First-principles data

an O vacancy near the interface of amorphous Al2O3 on amorphous InGa3Zn2O8, 2.6 Å into the amorphous InGa3Zn2O8 from interface 1, at a site bonded to 1 Ga + 2 Zn by HISS (remark: one site in one model; a metastable level in HSE06; the same calculation in HSE06 missed its lab check) → transition level above valence band of amorphous InGa3Zn2O8 (+1/0) 2.62 eV
O-deficient site (V_O) with added N close to the a-HfO2/a-InGa3Zn2O8 interface, 1.0 Å into the amorphous HfO2 from interface 1 by HSE06 hybrid DFT (remark: one site in one model; a metastable level; this method missed its lab check) → transition level above valence band of amorphous InGa3Zn2O8 (0/-1) 2.12 eV